Simulation summary

With PBEsol, we obtain for one Ag atom adsorbed on the Au(111) slab with an applied equibiaxial tensile strain of 3% (remark: the same calculation in r2SCAN+rVV10 missed its lab check on metal adatoms) an adsorption energy from the free atom (negative if bound) of -2.538 eV.

With r2SCAN+rVV10, we obtain for one Ru atom on an otherwise adsorbate-free monoclinic HfO$_2$($\bar{1}$11) slab (remark: this method missed its lab check on metal adatoms; the adatom is metastable, as it's lower once it enters or rearranges the surface) an adsorption energy from the free atom (negative if bound) of -2.915 eV.

With RPBE, we obtain for a single Ni atom adsorbed on Rh(111) at a biaxial strain of −1.5% (remark: the same calculation in r2SCAN+rVV10 missed its lab check on metal adatoms; functionals disagree on its spin) an adsorption energy from the free atom (negative if bound) of -3.202 eV.

With PBEsol, we obtain for a single Bi adatom on Ti(0001) (remark: the same calculation in r2SCAN+rVV10 missed its lab check on metal adatoms; the program warned about an electronic state) an adsorption energy from the free atom (negative if bound) of -4.473 eV.

With HSE06+D3(BJ)//r2SCAN+rVV10, we obtain for a single Na adatom on bare InP(110) (remark: the same calculation in r2SCAN+rVV10 missed its lab check on metal adatoms) an adsorption energy from the free atom (negative if bound) of -1.752 eV.

With HSE06+D3(BJ)//r2SCAN+rVV10, we obtain for an isolated Mn adatom on a 1T-ZrS$_2$ monolayer (remark: the same calculation in r2SCAN+rVV10 missed its lab check on metal adatoms; the program warned about an electronic state; may depend on the cell and k-mesh) an adsorption energy from the free atom (negative if bound) of -2.443 eV.

Calculations on Pt adatom (single, isolated) on monolayer h-BN with rev-vdW-DF2 (remark: the same calculation in r2SCAN+rVV10 missed its lab check on metal adatoms) yield an adsorption energy from the free atom (negative if bound) of -1.806 eV.

Calculations on an isolated Co adatom on Co(0001) with in-surface Sb at a concentration of 1/4 ML with RPBE (remark: the same calculation in r2SCAN+rVV10 missed its lab check on metal adatoms; the adatom is metastable, as it's lower once it enters or rearranges the surface; the added element's arrangement is assumed) yield an adsorption energy from the free atom (negative if bound) of -2.943 eV.

With PBEsol, we obtain for a single Co adatom on Ti-substituted Ta(110) (Ti in 1/4 of the top layer) (remark: the same calculation in r2SCAN+rVV10 missed its lab check on metal adatoms; functionals disagree on its spin; the added element's arrangement is assumed) an adsorption energy from the free atom (negative if bound) of -5.651 eV.

With rev-vdW-DF2, we obtain for a single Na adatom on unpassivated Ti-terminated TiN(111) (remark: the same calculation in r2SCAN+rVV10 missed its lab check on metal adatoms) an adsorption energy from the free atom (negative if bound) of -2.005 eV.

With PBEsol, we obtain for a single Ti adatom on monolayer WSe2 under 3% of biaxial tension (remark: the same calculation in r2SCAN+rVV10 missed its lab check on metal adatoms; a closer site of lower spin may have been missed) an adsorption energy from the free atom (negative if bound) of -2.243 eV.

With PBEsol, we obtain for a single W adatom on Zn-substituted Al(111) (Zn in 1/4 of the top layer) (remark: the same calculation in r2SCAN+rVV10 missed its lab check on metal adatoms; the adatom is metastable, as it's lower once it enters or rearranges the surface; the adatom is partly embedded, or the surface buckles under it; functionals disagree on its spin; the added element's arrangement is assumed) an adsorption energy from the free atom (negative if bound) of -5.105 eV.